Computed values

Interstitial Cu in gamma-TeO2 (space group P212121) (in the growth that favours it most) was studied in r2SCAN with HSE06 band edges, where its formation energy with Fermi level at valence band top (charge -1) equals 5.20 eV.
Within r2SCAN with HSE06 band edges, the Sc_Nb defect in orthorhombic ScNbO4 (space group Pnc2) (growth conditions most conducive to defect formation) is found to have a formation energy with Fermi level at valence band top (charge -1) of 4.55 eV and a formation energy with Fermi level at valence band top (charge -2) of 5.89 eV.
Within r2SCAN with HSE06 band edges, S on F's site in BaZn(CO3)F2 (space group P63/m) (in the growth that favours it most) (remark: further charges may be stable) is found to have a formation energy with Fermi level at valence band top (charge +2) of -0.33 eV.
Interstitial Ga in Ga7BN8 (space group Cm) (in the growth that favours it most) was studied in r2SCAN with HSE06 band edges (remark: further charges may be stable), where its formation energy with Fermi level at valence band top (charge +2) equals 0.14 eV.
Within r2SCAN with HSE06 band edges, a vanadium substitutional on Zr in tetragonal BaZrN2 (space group P4/nmm) (growth conditions most conducive to defect formation) (remark: further charges may be stable) is found to have a formation energy with Fermi level at valence band top (charge +1) of -0.42 eV and a formation energy with Fermi level at valence band top (charge 0) of 1.12 eV.
Within r2SCAN with HSE06 band edges, the V_O defect in trigonal Mg2SiO4 (space group P-3m1) (6i, frac. coords. 0.19 0.81 0.22, growth conditions minimizing the defect's E_form) (remark: further charges may be stable) is found to have a formation energy with Fermi level at valence band top (charge +2) of -5.14 eV, a formation energy with Fermi level at valence band top (charge +1) of -1.61 eV and a formation energy with Fermi level at valence band top (charge 0) of 1.78 eV.
Pr on Rb's site in RbMoO3(IO3) (space group Pna21) (in equilibrium with the phases into which the crystal would decompose) was studied in r2SCAN with HSE06 band edges (remark: further charges may be stable), where its formation energy with Fermi level at valence band top (charge 0) equals 5.01 eV.
Within r2SCAN with HSE06 band edges, the Mn_Be defect in tetragonal SrBe2N2 (space group I4/mcm) (growth conditions most conducive to defect formation) (remark: further charges may be stable) is found to have a formation energy with Fermi level at valence band top (charge +3) of -0.50 eV, a formation energy with Fermi level at valence band top (charge +2) of -0.87 eV and a formation energy with Fermi level at valence band top (charge +1) of -0.02 eV.